monoclinic HfO<sub>2</sub>(001) bearing 7.6 bridging OH per nm² (hydroxylated), reaction O-Zr(NMe2)3* + H2O → O-Zr(NMe2)2(OH)* + HNMe2 (co-reactant's ligand exchange; following O-H* + Zr(NMe2)4 → O-Zr(NMe2)3* + HNMe2; the grafted Zr is bonded to two O and one OH of the surface), 1.06 nm² surface cell by r2SCAN+rVV10 (remark: this method missed its lab check on barriers; a higher saddle may lie on the way; a lower path may exist; the barrier may be largely the molecule's release from another site) → activation barrier (from the adsorbed state) 0.69 eV, transition-state energy (relative to the separated reactants) -0.39 eV, reverse barrier (from the adsorbed products) 1.18 eV
thermal ALD of nickel films on the Ni(111) substrate by sequential exposures to [Ni(acac)2] and (CH<sub>3</sub>)<sub>3</sub>CNH<sub>2</sub>, doses: 10 Pa for 2 s then 100 Pa for 10 s, with 5 s purges, acac: acetylacetonate by a mean-field microkinetic model on rev-vdW-DF2 (worse than guessing on published processes) (remark: this model missed its lab check; may miss an oxide, with no Hubbard U; the model has no sink for the precursor's carbon, so any that stays limits growth; no growth of Ni, with solid C favoured; that may be false, as this functional puts deposition too far uphill) → net Ni growth per cycle (100 °C) 0.00 atoms/nm², net Ni growth per cycle (200 °C) 0.00 atoms/nm², net Ni growth per cycle (300 °C) 0.00 atoms/nm², net Ni growth per cycle (400 °C) 0.00 atoms/nm²
Ir (Fm-3m), cleavage through a sheet of Pt on Ir sites in the (111) plane, 3.91 Pt per nm² or 1 per 4 primitive cells of the plane, neutral cell, cut between atomic planes 2.22 Å apart, with Pt on the relaxed surface after cleaving by DFT-r2SCAN → Bader charge of Pt -0.20 e, shortest Pt-Ir distance 2.72 Å, height of Pt above the outermost host atom 0.12 Å
missing O atom near the interface of amorphous HfO<sub>2</sub> with amorphous InGaZnO<sub>4</sub>, depth in a-InGaZnO<sub>4</sub> = 2.0 Å, relative to interface 2 by TASK (remark: one site in one model; the glass itself may hold the carrier; a nearby site is lower; a lower state of another sort isn't counted; a lower structure may be missing; the same calculation in HSE06 missed its lab check) → transition level above valence band of amorphous InGaZnO4 (+2/0) 2.26 eV
HfZrO4 (Pc), C on O's site next to La on Hf's site, polar orthorhombic phase, Hf and Zr in alternate (001) planes, charge +1, at a 4-fold site of O, C1 symmetry by HSE06 at r2SCAN's lattice → mean distance from C to 2 O neighbours (for the defect's C) 1.474 Å
adsorbate-free Co (0001) facet, surface Co atom (bonded to 9 Co, and to Si of the adsorbate; level with the adsorbate-free surface's top heavy atom) beside reacted SiMe3(NHSiMe3) (split into C5H16NSi2 (on Co) and CH3 (on Co)), adsorption density 0.68 nm⁻² by RPBE ΔSCF on r2SCAN+rVV10 geometries (remark: its lab check passed, but had no case like this; its calibration, in a metal, may not carry over; other products may be lower; about the mean of a spin-split line) → core-level Co 2p3/2 binding energy (from the Fermi level, calibrated to one measured line) 778.26 eV
α-Al<sub>2</sub>O<sub>3</sub>, Ga<sub>Al</sub>–C<sub>O</sub> center, charge 0, C1 symmetry, atom: the defect's C, with 1 Ga and 3 Al as neighbours by DFT-r2SCAN → single-atom (Einstein) wavenumber (stiffest axis, with all other atoms held) 845 cm-1, single-atom (Einstein) wavenumber (middle axis, with all other atoms held) 606 cm-1, single-atom (Einstein) wavenumber (softest axis, with all other atoms held) 389 cm-1
dissociation of adsorbed Si<sub>2</sub>H<sub>6</sub> into 2 adsorbed SiH<sub>3</sub> on the Si-terminated Mo<sub>3</sub>Si(110) surface precovered with 5.9 I per nm², 1.35 nm² surface supercell by r2SCAN+rVV10//rev-vdW-DF2 (remark: not checked against measurements; it may split as it lands; an adsorbed state may be short-lived) → reaction energy (each species adsorbed separately) 0.64 eV
gaseous MoCl2(CO)2, name: dicarbonyldichloromolybdenum by binary-encounter-Bethe (BEB) theory on G0W0 levels//ωB97X-D3(BJ) (remark: not checked against measurements) → electron-impact ionization rate coefficient (Maxwellian electrons, kT = 2 eV) 5.1e-16 m³/s, electron-impact ionization rate coefficient (Maxwellian electrons, kT = 3 eV) 3.9e-15 m³/s, electron-impact ionization rate coefficient (Maxwellian electrons, kT = 5 eV) 2.5e-14 m³/s, electron-impact ionization rate coefficient (Maxwellian electrons, kT = 10 eV) 1.2e-13 m³/s
initially bare m-WO<sub>3</sub>(001) at an oxygen replacement density of 1.8 nm⁻², with 2 Br taking the place of each O, reaction O(surface) + Br2(g) → 2 Br(surface) + 1/2 O2(g), surface unit cell of 1.08 nm² by HSE06//r2SCAN+rVV10 (remark: not checked against measurements) → mean reaction energy (from zero up to this coverage) 1.35 eV
missing As atom with added F near the Al<sub>2</sub>O<sub>3</sub>-on-Ga-terminated-GaAs(001) interface, 1.7 Å into GaAs from interface 1 (cation-terminated top (001) face of GaAs, in contact with Al<sub>2</sub>O<sub>3</sub>) by DFT-HSE06 (remark: one site in one model; the defect moves or rebonds away from this site; includes a wider rearrangement of the stack; not checked against measurements) → binding energy (positive if bound) relative to a free F atom (charge +2 before and after) 4.94 eV
Si on S's site in free-standing monolayer 1T-ZrS2 by rev-vdW-DF2 (remark: depends on the cell's size; a carrier spreads over the cell; a lower bound, as the guest's own compounds aren't counted; not checked against measurements) → formation energy when neutral (Zr-rich, with Si from diamond-structure Si) 1.64 eV, formation energy when neutral (S-rich, with Si from diamond-structure Si) 3.99 eV